Relaxed structures from a DFT study of a Si vacancy near the interface of HfSiO4 on Si(001)

They can include metastable forms and reference structures, such as a clean host or a free molecule. Learned potentials proposed many of the starting structures, and made any amorphous part.

A periodic cell (H4Hf19O88Si122, charge -4), relaxed in r2SCAN:
233
Lattice="10.8885 0 0 0 10.8885 0 -1.2979 0.0441 32.6726" pbc="T T T"
O 3.54 6.776 0.02
O 9.237 1.396 0.144
O 1.194 3.905 0.088
Si 0.246 5.191 0.511
Si 4.786 5.755 0.474
Si 5.626 10.21 0.503
Si 10.342 0.324 0.724
Si 8.103 2.465 0.674
Si 7.417 8.61 0.683
Si 2.262 2.854 0.801
Si 2.544 7.888 0.773
Si 6.477 1.203 1.806
Si 9.323 4.144 1.779
Si 6.422 6.828 1.833
Si 3.832 4.124 1.94
Si 3.846 9.477 1.898
Si 9.187 9.54 1.917
Si 1.027 1.376 2.092
Si 1.101 6.688 2.108
Si 7.881 5.452 3.116
Si 5.176 2.643 3.174
Si 10.54 8.135 3.247
Si 10.567 2.806 3.333
Si 5.111 8.092 3.325
Si 2.462 10.846 3.252
Si 7.854 10.879 3.315
Si 2.505 5.391 3.421
Si 6.555 4.041 4.527
Si 3.8 1.337 4.612
Si 9.183 6.777 4.604
Si 1.07 9.484 4.599
Si 9.216 1.383 4.655
Si 1.078 4.061 4.729
Si 6.495 9.486 4.657
Si 3.816 6.769 4.756
Si 10.604 10.877 5.944
Si 2.444 2.65 6.009
Si 7.865 2.726 5.981
Si 5.206 5.369 5.979
Si 10.56 5.457 5.981
Si 2.415 8.149 6.004
Si 7.865 8.116 5.993
Si 5.132 10.875 5.98
Si 6.506 1.346 7.329
Si 3.818 4.021 7.347
Si 1.051 6.787 7.344
Si 9.248 9.501 7.316
Si 1.073 1.301 7.369
Si 9.228 4.077 7.354
Si 6.521 6.75 7.371
Si 3.779 9.512 7.361
Si -0.295 2.695 8.688
Si 5.156 2.653 8.722
Si 2.445 5.417 8.651
Si 7.882 5.414 8.735
Si 5.135 8.122 8.7
Si -0.289 8.151 8.687
Si 2.428 10.843 8.741
Si 7.87 10.86 8.657
Si 9.211 1.324 10.036
Si 1.102 4.06 10.034
Si 3.818 1.282 10.109
Si 6.492 4.045 10.085
Si 3.766 6.765 10.071
Si 9.254 6.802 10.058
Si 1.07 9.463 10.1
Si 6.521 9.498 10.053
Si 7.835 2.646 11.419
Si 2.493 2.727 11.399
Si 5.132 5.426 11.436
Si -0.241 5.455 11.38
Si 7.894 8.157 11.409
Si -0.317 10.855 11.389
Si 2.405 8.079 11.484
Si 5.151 10.774 11.498
Si 9.272 4.047 12.641
Si 1.121 1.311 12.657
Si 6.511 6.819 12.758
Si 9.223 9.529 12.812
Si 6.466 1.309 12.859
Si 3.748 4.128 12.851
Si 1.095 6.7 12.892
Si 3.817 9.343 12.908
Si -0.217 2.717 13.937
Si 7.89 5.372 13.977
Si 2.417 10.845 14.06
Si 5.126 2.748 14.202
Si -0.302 8.166 14.16
Si 7.843 10.857 14.235
Si 2.605 5.571 14.345
Si 5.201 7.985 14.407
Si 9.255 1.508 15.303
Si 1.07 4.079 15.34
Si 9.062 6.837 15.391
Si 3.644 1.386 15.493
Si 6.502 4.198 15.507
Si 1.097 9.55 15.501
Si 6.518 9.537 15.728
Si 5.429 6.263 16.079
Si -0.506 5.315 16.517
Si -0.185 0.256 16.615
Si 2.947 8.488 16.709
Si 1.974 2.492 16.836
Si 8.27 3.074 16.767
Si 7.29 7.565 16.848
Si 4.902 10.878 16.865
O 9.34 4.249 17.23
H 4.417 6.095 17.157
O 0.872 1.324 17.414
O 0.3 6.179 17.653
O 3.839 9.821 17.688
H 9.905 10.45 17.66
O 5.365 0.973 18.125
O 8.14 2.165 18.108
O 2.214 8.161 18.247
O 2.373 3.029 18.334
O 7.599 7.449 18.486
Hf 0.651 7.237 19.198
Si 4.784 1.077 19.618
O 3.157 0.724 19.686
O 9.93 8.596 19.732
Hf 3.223 9.45 19.715
O -0.324 0.522 19.833
Hf 8.835 1.804 19.91
Hf 1.514 2.128 19.894
O 9.827 5.928 20.008
O -0.136 3.292 20.123
O 4.163 7.798 20.19
O 1.294 9.328 20.218
O 7.55 0.43 20.29
O 5.1 2.507 20.285
O 4.324 5.107 20.256
O 1.926 6.306 20.325
Hf 8.273 7.31 20.307
Si -0.216 9.894 20.446
O 5.226 10.593 20.446
O 8.32 3.697 20.49
Si 9.728 4.439 20.712
Si 3.49 6.42 20.749
Si 4.209 3.677 21.008
O 2.673 3.218 21.058
O 7.606 9.013 21.231
Si 6.64 10.396 21.393
O 7.064 6.257 21.657
O 1.369 1.005 21.905
O -0.591 9.923 22.022
O 9.33 1.698 22.119
O 3.165 9.805 22.064
O 9.992 4.768 22.292
O 3.573 6.576 22.345
O 9.294 7.397 22.373
O 4.866 3.943 22.512
O 6.919 0.575 22.636
O 5.747 9.271 22.576
Si 2.658 0.336 22.702
O 3.824 1.401 22.936
Si 8.007 1.685 23.116
Hf 7.334 8.037 23.149
Si 9.661 6.06 23.221
Hf -0.186 0.418 23.274
Hf 6.541 5.094 23.3
Hf 4.096 8.25 23.252
O 7.27 3.103 23.377
O 5.733 6.99 23.859
O 2.061 8.014 24.02
O 1.851 0.044 24.103
O 8.255 5.878 24.053
Hf 4.622 2.705 24.188
O 0.034 6.196 24.206
O 8.885 1.004 24.353
O 7.846 9.134 24.66
Si 1.336 6.839 24.89
O -0.235 10.035 24.934
O 5.694 1.297 25.017
O 3.983 9.203 25.147
O 5.643 4.414 25.196
O 2.431 5.685 25.24
O 3.05 3.143 25.322
Hf 1.752 9.455 25.703
Hf 8.87 10.322 25.78
Si 2.546 4.398 26.216
O 0.956 7.707 26.203
Si 5.918 1.087 26.58
Si 4.525 9.252 26.681
O 7.454 0.675 26.931
O -1.046 1.174 26.969
O 1.092 4.256 26.952
O 5.649 8.143 27.058
O 5.074 10.711 27.073
Hf 5.721 4.414 27.226
O 1.218 10.644 27.201
O 5.617 2.481 27.305
O 9.006 9.178 27.406
O 3.603 4.615 27.457
O 3.159 9.096 27.513
Si 0.218 0.764 27.837
O 7.645 4.686 27.756
O 1.142 2.001 28.422
Si 5.815 7.642 28.619
Hf 8.423 1.071 28.693
O 5.21 6.133 28.666
Hf 0.617 4.084 28.804
O 9.585 3.175 28.91
Si 8.509 8.87 28.906
Si 8.662 4.567 29.012
O 7.406 7.665 28.973
O 3.553 0.834 29.082
O -0.909 5.577 29.081
O -0.572 0.27 29.195
O 7.86 10.238 29.474
Si 2.321 1.677 29.604
O 5.264 3.79 29.566
O 4.932 8.568 29.581
Hf 3.696 5.031 29.741
O 1.634 5.695 29.659
Hf 3.367 9.77 29.721
O 7.177 2.052 29.779
O -1.062 8.477 29.834
O 2.424 3.291 29.912
O 1.646 8.76 29.965
O 7.734 4.519 30.349
Si 6.557 3.368 30.458
Hf 0.207 6.994 30.483
O 1.59 0.645 30.623
Hf 0.198 10.075 30.787
O 3.969 5.367 31.616
O 3.864 10.231 31.597
O -0.942 6.063 31.756
O 6.12 3.15 31.982
H 6.53 8.258 31.976
O 0.385 8.42 32.099
O -1.05 10.794 32.054
H 1.664 2.202 32.37

A periodic cell (H4Hf19O88Si122, charge -4), relaxed in r2SCAN:
233
Lattice="10.8885 0 0 0 10.8885 0 -1.2979 0.0441 32.6726" pbc="T T T"
O 9.245 1.444 0.119
O 1.208 3.952 0.07
Si 4.771 5.812 0.444
Si 0.25 5.23 0.502
Si 5.629 10.251 0.478
Si 10.348 0.373 0.705
Si 8.105 2.505 0.655
Si 2.544 7.936 0.745
Si 7.424 8.665 0.667
Si 2.278 2.907 0.787
Si 6.482 1.25 1.794
Si 9.325 4.19 1.763
Si 6.422 6.878 1.804
Si 3.84 4.188 1.929
Si 3.847 9.526 1.871
Si 9.197 9.592 1.909
Si 1.039 1.427 2.071
Si 1.109 6.744 2.088
Si 7.898 5.52 3.104
Si 2.48 0.024 3.249
Si 5.189 2.713 3.165
Si 10.562 8.192 3.243
Si 7.869 0.053 3.312
Si 10.582 2.86 3.323
Si 5.128 8.165 3.303
Si 2.515 5.462 3.414
Si 6.573 4.11 4.535
Si 3.82 1.413 4.621
Si 9.208 6.841 4.611
Si 1.091 9.547 4.608
Si 9.237 1.448 4.663
Si 1.091 4.127 4.728
Si 3.837 6.846 4.75
Si 6.504 9.557 4.66
Si 5.161 0.069 6.013
Si 10.628 0.061 5.975
Si 2.47 2.739 6.03
Si 7.894 2.798 6.01
Si 5.229 5.451 6.003
Si 10.594 5.531 6.012
Si 2.451 8.227 6.037
Si 7.884 8.195 6.001
Si 9.255 9.571 7.333
Si 1.105 1.39 7.385
Si 6.535 1.424 7.373
Si 3.853 4.098 7.377
Si 9.264 4.154 7.383
Si 6.549 6.842 7.392
Si 1.087 6.865 7.379
Si 3.818 9.594 7.402
Si 7.889 0.029 8.723
Si -0.257 2.775 8.732
Si 2.504 5.512 8.706
Si -0.283 8.233 8.715
Si 2.472 0.067 8.783
Si 5.205 2.751 8.786
Si 7.914 5.508 8.766
Si 5.188 8.221 8.762
Si 9.231 1.407 10.069
Si 1.153 4.149 10.072
Si 3.831 6.869 10.135
Si 9.258 6.902 10.115
Si 1.069 9.583 10.092
Si 3.884 1.367 10.189
Si 6.541 4.169 10.151
Si 6.551 9.571 10.182
Si -0.297 0.065 11.428
Si 2.573 2.849 11.446
Si -0.238 5.519 11.393
Si 2.415 8.222 11.441
Si 7.862 2.726 11.456
Si 5.244 5.594 11.546
Si 7.928 8.227 11.558
Si 5.168 10.843 11.649
Si 1.174 1.428 12.639
Si 9.332 4.082 12.674
Si 1.073 6.874 12.802
Si 3.903 4.227 12.894
Si 9.264 9.649 12.891
Si 6.507 1.447 12.951
Si 6.667 6.835 13.018
Si 3.725 9.377 13.005
Si -0.059 2.858 13.943
Si 2.418 0.097 14.069
Si 8.071 5.362 14.116
Si 2.601 5.717 14.179
Si -0.29 8.21 14.199
Si 7.877 0.097 14.304
Si 5.211 2.911 14.387
Si 3.903 7.701 14.886
Si 9.395 1.617 15.259
Si 6.223 7.767 15.278
Si 1.181 4.227 15.415
Si 3.674 1.46 15.526
Si 9.057 6.979 15.472
Si 1.052 9.72 15.489
Si 6.715 4.28 15.769
Si 6.947 9.813 16.148
Si -0.485 5.428 16.488
Si -0.17 0.389 16.667
Si 2.771 8.729 16.712
Si 4.997 0.029 16.807
Si 8.45 3.082 16.778
Si 2.058 2.577 16.883
Si 6.303 6.292 17.118
O 9.499 4.271 17.255
O 0.902 1.446 17.485
O 0.396 6.231 17.615
O 3.883 9.777 17.565
H 4.924 6.193 17.688
H 9.903 10.573 17.673
O 5.299 1.024 18.114
O 8.271 2.134 18.084
O 2.236 8.155 18.191
O 2.462 3.07 18.39
O 7.23 6.683 18.48
Hf 0.6 7.215 19.21
O 3.11 0.661 19.645
Si 4.732 1.05 19.599
O 9.829 8.53 19.656
Hf 3.2 9.406 19.715
O -0.357 0.455 19.813
Hf 8.821 1.742 19.908
Hf 1.488 2.088 19.85
O 9.809 5.877 19.939
O -0.155 3.236 20.083
O 7.521 0.36 20.234
Hf 8.127 7.132 20.161
O 4.14 7.758 20.179
O 1.226 9.24 20.153
O 5.051 2.45 20.32
O 4.281 5.055 20.254
O 1.903 6.29 20.305
Si -0.297 9.813 20.39
O 5.18 10.539 20.384
O 8.306 3.652 20.47
Si 9.718 4.388 20.662
Si 3.463 6.377 20.737
Si 4.153 3.63 21.014
O 2.622 3.161 21.071
O 7.495 8.882 21.07
Si 6.607 10.313 21.309
O 7.026 6.163 21.61
O 1.331 0.943 21.865
O -0.649 9.847 21.974
O 3.126 9.753 22.003
O 9.302 1.636 22.098
O -0.874 4.727 22.232
O 3.541 6.535 22.331
O 9.243 7.324 22.283
O 4.816 3.904 22.514
O 5.718 9.212 22.518
O 6.907 0.472 22.576
Si 2.621 0.282 22.661
O 3.792 1.336 22.918
Si 7.966 1.599 23.08
Hf 7.317 7.968 23.05
Hf -0.224 0.339 23.23
Si 9.646 6.014 23.153
Hf 4.087 8.201 23.233
O 7.217 3.013 23.335
Hf 6.522 5.018 23.288
O 5.725 6.936 23.81
O 8.249 5.793 23.992
O 2.049 7.983 23.989
O 0.009 6.187 24.148
O 1.817 10.865 24.059
Hf 4.588 2.647 24.167
O 8.844 0.922 24.317
O 7.856 9.046 24.577
Si 1.316 6.802 24.845
O -0.261 9.973 24.904
O 5.674 1.244 24.989
O 3.972 9.162 25.123
O 5.632 4.364 25.172
O 2.409 5.642 25.185
O 3.03 3.102 25.309
Hf 1.731 9.412 25.678
Hf 8.835 10.24 25.735
Si 2.533 4.373 26.186
O 0.942 7.66 26.169
Si 5.904 1.044 26.552
Si 4.502 9.224 26.662
O 7.433 0.604 26.895
O 9.816 1.146 26.92
O 1.08 4.25 26.925
O 5.641 8.131 27.044
O 1.209 10.645 27.144
O 5.034 10.69 27.055
Hf 5.709 4.381 27.207
O 5.632 2.446 27.277
O 3.597 4.601 27.419
O 8.987 9.117 27.371
O 3.133 9.062 27.488
O 7.631 4.685 27.729
Si 0.202 0.757 27.783
O 1.12 1.994 28.384
Hf 8.41 1.054 28.645
O 5.191 6.121 28.648
Si 5.803 7.628 28.605
Hf 0.604 4.083 28.777
O 9.573 3.17 28.864
Si 8.502 8.843 28.882
O 3.522 0.826 29.049
Si 8.655 4.564 28.98
O 7.392 7.645 28.968
O -0.584 0.257 29.144
O -0.915 5.571 29.066
O 7.859 10.221 29.436
O 5.256 3.776 29.534
Si 2.293 1.674 29.571
O 1.631 5.696 29.631
O 4.92 8.56 29.563
O 7.174 2.039 29.748
Hf 3.686 5.026 29.721
Hf 3.363 9.77 29.703
O -1.065 8.47 29.81
O 2.408 3.287 29.875
O 1.639 8.775 29.952
O 7.729 4.509 30.318
Si 6.553 3.357 30.425
Hf 0.22 7.005 30.475
O 1.56 0.665 30.609
Hf 0.175 10.092 30.76
O 3.955 5.392 31.59
O 3.864 10.267 31.57
O -0.947 6.098 31.746
O 6.117 3.161 31.952
H 6.562 8.316 31.967
O -1.058 10.835 32.029
O 0.364 8.46 32.08
H 1.684 2.26 32.355
O 2.213 6.859 32.62

A periodic cell (H4Hf19O88Si122, charge -3, net moment 1 μB), relaxed in r2SCAN:
233
Lattice="10.8885 0 0 0 10.8885 0 -1.2979 0.0441 32.6726" pbc="T T T"
O 1.225 3.949 0.108
O 3.589 6.822 0.053
O 9.269 1.44 0.159
Si 0.264 5.23 0.507
Si 4.824 5.783 0.462
Si 5.63 10.248 0.482
Si 10.368 0.358 0.726
Si 8.122 2.504 0.663
Si 7.442 8.663 0.682
Si 2.298 2.898 0.807
Si 2.559 7.93 0.751
Si 6.493 1.251 1.8
Si 9.338 4.19 1.775
Si 6.452 6.877 1.834
Si 3.851 9.529 1.892
Si 9.205 9.593 1.932
Si 3.861 4.173 1.953
Si 1.055 1.421 2.092
Si 1.119 6.742 2.101
Si 7.908 5.505 3.131
Si 5.213 2.704 3.191
Si 2.487 0.013 3.273
Si 7.871 0.053 3.324
Si 10.593 2.86 3.335
Si 5.131 8.153 3.326
Si 10.574 8.194 3.261
Si 2.527 5.456 3.428
Si 3.829 1.405 4.625
Si 6.584 4.103 4.556
Si 9.214 6.839 4.612
Si 1.095 9.545 4.625
Si 9.24 1.449 4.665
Si 1.101 4.125 4.731
Si 6.509 9.554 4.662
Si 3.838 6.838 4.769
Si 5.166 0.059 6.009
Si 10.627 0.058 5.972
Si 2.474 2.733 6.023
Si 7.902 2.791 6.018
Si 5.235 5.439 6.008
Si 10.601 5.524 6.002
Si 2.449 8.226 6.04
Si 7.884 8.188 5.993
Si 9.252 9.571 7.329
Si 1.103 1.391 7.383
Si 6.538 1.415 7.375
Si 3.855 4.085 7.384
Si 9.268 4.156 7.383
Si 6.549 6.839 7.391
Si 1.081 6.865 7.379
Si 3.816 9.595 7.402
Si 7.885 0.021 8.715
Si -0.256 2.776 8.725
Si 2.497 5.505 8.693
Si -0.286 8.234 8.707
Si 2.467 0.065 8.772
Si 5.206 2.74 8.787
Si 7.913 5.507 8.758
Si 5.186 8.221 8.752
Si 9.225 1.405 10.051
Si 1.152 4.151 10.062
Si 6.54 4.169 10.137
Si 3.824 6.865 10.113
Si 9.254 6.902 10.103
Si 1.065 9.587 10.08
Si 3.874 1.356 10.184
Si 6.547 9.568 10.172
Si -0.302 0.07 11.415
Si 7.859 2.723 11.443
Si 2.57 2.848 11.441
Si -0.243 5.521 11.383
Si 2.41 8.218 11.428
Si 5.236 5.592 11.528
Si 7.925 8.226 11.547
Si 5.169 10.833 11.652
Si 1.165 1.433 12.634
Si 9.328 4.079 12.659
Si 1.068 6.875 12.794
Si 6.504 1.449 12.946
Si 3.896 4.232 12.887
Si 9.257 9.656 12.877
Si 6.659 6.833 13.003
Si 3.71 9.379 13.006
Si -0.062 2.868 13.938
Si 2.406 0.105 14.063
Si 8.054 5.351 14.091
Si 2.6 5.726 14.173
Si -0.295 8.218 14.179
Si 7.877 0.103 14.294
Si 5.205 2.917 14.377
Si 3.921 7.705 14.879
Si 9.388 1.625 15.25
Si 6.252 7.765 15.275
Si 1.17 4.247 15.411
Si 9.034 6.983 15.425
Si 3.665 1.47 15.516
Si 1.04 9.725 15.478
Si 6.705 4.283 15.761
Si 6.941 9.824 16.136
Si -0.507 5.45 16.475
Si -0.181 0.394 16.658
Si 2.766 8.741 16.702
Si 4.991 0.041 16.8
Si 8.443 3.087 16.773
Si 2.045 2.586 16.877
Si 6.293 6.294 17.12
O 9.485 4.286 17.239
O 0.892 1.451 17.466
O 3.879 9.787 17.547
O 0.364 6.273 17.592
H 4.909 6.204 17.677
H 9.892 10.579 17.664
O 5.295 1.031 18.106
O 8.272 2.141 18.078
O 2.229 8.164 18.175
O 2.453 3.073 18.382
O 7.229 6.68 18.472
Hf 0.594 7.224 19.206
O 3.107 0.666 19.636
Si 4.73 1.055 19.594
O 9.822 8.535 19.652
Hf 3.197 9.411 19.715
O -0.361 0.459 19.808
Hf 8.817 1.747 19.907
Hf 1.488 2.095 19.855
O 9.809 5.881 19.934
O -0.157 3.24 20.079
O 4.143 7.761 20.148
O 1.22 9.239 20.144
O 7.517 0.364 20.23
O 4.285 5.058 20.244
Hf 8.124 7.135 20.16
O 5.05 2.454 20.315
O 1.908 6.292 20.282
Si -0.302 9.817 20.386
O 5.176 10.542 20.378
O 8.305 3.657 20.466
Si 9.717 4.394 20.66
Si 3.467 6.384 20.717
Si 4.155 3.637 21.007
O 2.623 3.168 21.067
O 7.489 8.884 21.066
Si 6.603 10.316 21.305
O 7.022 6.167 21.606
O 1.33 0.947 21.859
O 3.121 9.752 21.994
O -0.65 9.851 21.971
O 9.297 1.638 22.096
O -0.873 4.733 22.229
O 3.543 6.552 22.311
O 9.239 7.327 22.278
O 4.813 3.91 22.509
O 5.711 9.213 22.517
O 6.903 0.472 22.574
Si 2.618 0.281 22.654
O 3.791 1.333 22.913
Hf 7.312 7.97 23.047
Si 7.96 1.6 23.079
Hf -0.227 0.344 23.226
Si 9.645 6.018 23.151
Hf 4.085 8.201 23.238
O 7.207 3.012 23.333
Hf 6.521 5.021 23.283
O 5.72 6.938 23.81
O 8.246 5.797 23.987
O 2.045 7.981 23.988
O 0.006 6.189 24.15
O 1.813 10.864 24.051
Hf 4.589 2.646 24.156
O 8.84 0.923 24.316
O 7.853 9.046 24.576
Si 1.314 6.802 24.847
O -0.262 9.978 24.904
O 5.676 1.251 24.991
O 3.956 9.161 25.139
O 5.632 4.367 25.17
O 2.408 5.642 25.191
O 3.038 3.102 25.31
Hf 1.72 9.416 25.67
Hf 8.83 10.241 25.73
Si 2.536 4.371 26.187
O 0.945 7.662 26.171
Si 5.902 1.049 26.553
Si 4.497 9.229 26.673
O 7.429 0.602 26.897
O 9.815 1.145 26.93
O 1.082 4.242 26.929
O 5.638 8.139 27.056
O 5.024 10.7 27.057
Hf 5.71 4.383 27.194
O 1.209 10.639 27.151
O 5.641 2.45 27.287
O 3.596 4.596 27.427
O 8.982 9.123 27.375
O 3.141 9.065 27.521
O 7.63 4.689 27.726
Si 0.201 0.751 27.79
O 1.119 1.986 28.396
Hf 8.406 1.051 28.644
O 5.192 6.114 28.65
Si 5.8 7.623 28.612
Hf 0.606 4.077 28.776
O 9.576 3.179 28.866
Si 8.489 8.848 28.88
Si 8.653 4.568 28.976
O 7.389 7.643 28.974
O 3.519 0.814 29.073
O -0.918 5.58 29.063
O -0.586 0.252 29.154
O 7.85 10.223 29.441
Si 2.291 1.669 29.585
O 5.253 3.768 29.556
O 1.626 5.695 29.644
O 4.92 8.543 29.586
Hf 3.692 5.017 29.72
Hf 3.36 9.751 29.694
O 7.185 2.04 29.763
O -1.079 8.472 29.816
O 2.406 3.284 29.884
O 1.624 8.769 29.942
O 7.731 4.516 30.318
Si 6.561 3.359 30.432
Hf 0.193 6.997 30.439
O 1.55 0.669 30.63
Hf 0.18 10.088 30.76
O 3.969 5.378 31.601
O 3.856 10.242 31.584
O -0.935 6.082 31.747
O 6.139 3.163 31.966
H 6.569 8.31 31.981
O 0.401 8.424 32.074
O -1.045 10.797 32.059
H 1.706 2.249 32.379

A periodic cell (H4Hf19O88Si122, charge -3, net moment 1 μB), relaxed in r2SCAN:
233
Lattice="10.8885 0 0 0 10.8885 0 -1.2979 0.0441 32.6726" pbc="T T T"
O 1.201 3.899 0.09
O 3.57 6.772 0.063
O 9.247 1.39 0.153
Si 0.252 5.188 0.496
Si 4.811 5.74 0.469
Si 5.626 10.206 0.483
Si 10.351 0.312 0.72
Si 8.11 2.461 0.665
Si 7.425 8.607 0.667
Si 2.271 2.847 0.791
Si 2.548 7.886 0.76
Si 6.481 1.2 1.796
Si 9.328 4.142 1.77
Si 6.439 6.828 1.83
Si 3.841 4.112 1.936
Si 3.846 9.48 1.891
Si 9.189 9.534 1.913
Si 1.036 1.37 2.085
Si 1.103 6.688 2.098
Si 7.883 5.446 3.118
Si 5.186 2.64 3.176
Si 10.548 8.133 3.248
Si 10.573 2.803 3.326
Si 5.118 8.095 3.321
Si 2.465 10.839 3.257
Si 7.854 10.874 3.309
Si 2.505 5.385 3.414
Si 6.559 4.038 4.529
Si 3.805 1.336 4.608
Si 9.219 1.381 4.644
Si 9.187 6.774 4.598
Si 1.074 9.479 4.601
Si 1.08 4.056 4.722
Si 3.819 6.768 4.743
Si 6.499 9.485 4.653
Si 10.606 10.873 5.943
Si 2.443 2.653 6.006
Si 7.869 2.723 5.981
Si 5.209 5.365 5.977
Si 10.569 5.448 5.979
Si 2.419 8.145 6.004
Si 7.863 8.116 5.99
Si 5.139 10.866 5.981
Si 6.51 1.342 7.329
Si 3.822 4.017 7.346
Si 1.055 6.785 7.343
Si 9.248 9.499 7.314
Si 1.072 1.302 7.367
Si 9.231 4.073 7.354
Si 6.521 6.749 7.37
Si 3.782 9.508 7.362
Si -0.292 2.695 8.694
Si 5.16 2.654 8.725
Si 2.444 5.412 8.658
Si 7.88 5.41 8.737
Si -0.286 8.149 8.688
Si 5.138 8.124 8.706
Si 2.426 10.841 8.743
Si 7.871 10.854 8.663
Si 9.21 1.324 10.039
Si 1.101 4.059 10.039
Si 3.814 1.285 10.11
Si 6.49 4.046 10.088
Si 3.765 6.765 10.072
Si 9.253 6.801 10.057
Si 1.067 9.465 10.101
Si 6.521 9.498 10.059
Si 7.833 2.645 11.425
Si 2.492 2.727 11.407
Si 5.131 5.424 11.441
Si -0.244 5.455 11.385
Si 7.894 8.156 11.414
Si -0.319 10.854 11.396
Si 2.402 8.079 11.489
Si 5.146 10.771 11.505
Si 9.273 4.043 12.645
Si 1.123 1.307 12.664
Si 6.513 6.816 12.761
Si 9.221 9.528 12.817
Si 6.461 1.309 12.862
Si 3.747 4.127 12.856
Si 1.091 6.7 12.896
Si 3.817 9.334 12.914
Si -0.218 2.714 13.946
Si 7.888 5.367 13.984
Si 2.418 10.838 14.072
Si 5.121 2.748 14.208
Si -0.306 8.164 14.167
Si 7.838 10.857 14.238
Si 2.599 5.568 14.348
Si 5.202 7.991 14.416
Si 9.243 1.51 15.306
Si 1.062 4.082 15.347
Si 9.053 6.84 15.395
Si 3.639 1.39 15.498
Si 6.492 4.202 15.512
Si 1.087 9.547 15.506
Si 6.511 9.545 15.736
Si 5.413 6.267 16.087
Si -0.513 5.323 16.526
Si -0.199 0.255 16.615
Si 2.948 8.507 16.726
Si 1.965 2.492 16.843
Si 8.263 3.079 16.776
Si 7.279 7.57 16.857
Si 4.897 10.886 16.874
O 9.334 4.253 17.232
H 4.4 6.091 17.162
O 0.862 1.321 17.396
O 0.298 6.19 17.651
O 3.832 9.83 17.693
H 9.893 10.449 17.661
O 5.361 0.98 18.128
O 8.135 2.165 18.11
O 2.217 8.161 18.25
O 2.362 3.025 18.337
O 7.593 7.448 18.487
Hf 0.649 7.242 19.206
Si 4.782 1.083 19.623
O 3.156 0.731 19.69
O 9.926 8.6 19.731
Hf 3.223 9.457 19.736
O -0.326 0.527 19.832
Hf 8.832 1.807 19.916
Hf 1.514 2.137 19.916
O 9.828 5.933 20.008
O -0.137 3.297 20.127
O 4.165 7.802 20.19
O 1.288 9.329 20.216
O 7.546 0.433 20.292
O 5.101 2.514 20.286
O 4.326 5.113 20.253
O 1.926 6.311 20.327
Hf 8.271 7.313 20.312
Si -0.221 9.898 20.445
O 5.224 10.596 20.447
O 8.319 3.702 20.488
Si 9.726 4.443 20.715
Si 3.491 6.424 20.75
Si 4.213 3.685 21.009
O 2.676 3.229 21.066
O 7.604 9.016 21.232
Si 6.637 10.399 21.396
O 7.064 6.26 21.657
O 1.37 1.01 21.904
O -0.592 9.929 22.023
O 9.327 1.702 22.119
O 3.161 9.807 22.059
O 9.988 4.772 22.294
O 3.573 6.578 22.345
O 9.293 7.401 22.371
O 4.87 3.95 22.511
O 6.917 0.578 22.638
O 5.744 9.273 22.577
Si 2.658 0.338 22.7
O 3.826 1.4 22.931
Si 8.004 1.688 23.117
Si 9.66 6.065 23.223
Hf 7.334 8.039 23.151
Hf -0.188 0.423 23.274
Hf 6.542 5.097 23.3
Hf 4.098 8.248 23.256
O 7.266 3.105 23.379
O 5.731 6.993 23.861
O 2.06 8.016 24.019
O 1.85 0.046 24.1
O 8.253 5.887 24.054
Hf 4.625 2.704 24.182
O 0.033 6.2 24.208
O 8.886 1.008 24.353
O 7.842 9.138 24.661
Si 1.337 6.84 24.89
O -0.234 10.037 24.934
O 5.693 1.298 25.017
O 5.643 4.417 25.194
O 2.433 5.687 25.239
O 3.977 9.205 25.152
O 3.056 3.143 25.32
Hf 1.746 9.457 25.696
Hf 8.868 10.325 25.776
Si 2.548 4.397 26.212
O 0.961 7.709 26.205
Si 5.917 1.089 26.579
Si 4.527 9.255 26.681
O 7.453 0.676 26.93
O 1.092 4.253 26.947
O -1.045 1.175 26.968
O 5.651 8.146 27.06
O 5.073 10.715 27.075
Hf 5.722 4.415 27.215
O 1.222 10.64 27.205
O 5.621 2.484 27.308
O 9.003 9.182 27.404
O 3.602 4.613 27.458
O 3.168 9.096 27.526
Si 0.219 0.763 27.832
O 7.644 4.689 27.751
O 1.141 1.999 28.421
Si 5.815 7.639 28.618
Hf 8.422 1.071 28.687
O 5.211 6.129 28.663
Hf 0.617 4.081 28.795
O 9.586 3.181 28.907
Si 8.501 8.874 28.9
Si 8.661 4.571 29.005
O 7.405 7.665 28.974
O 3.55 0.83 29.084
O -0.911 5.584 29.074
O -0.572 0.269 29.193
O 7.857 10.241 29.476
Si 2.32 1.677 29.603
O 5.262 3.787 29.572
O 4.932 8.559 29.588
Hf 3.699 5.027 29.728
O 1.632 5.697 29.657
Hf 3.366 9.76 29.694
O 7.183 2.053 29.783
O -1.068 8.478 29.828
O 2.423 3.291 29.91
O 1.637 8.758 29.95
O 7.736 4.523 30.346
Hf 0.193 6.99 30.448
Si 6.56 3.37 30.453
O 1.584 0.65 30.628
Hf 0.204 10.076 30.772
O 3.976 5.363 31.611
O 3.856 10.223 31.587
O -0.935 6.057 31.746
O 6.128 3.15 31.982
H 6.541 8.248 31.964
O 0.403 8.401 32.083
O -1.044 10.77 32.059
H 1.673 2.191 32.365
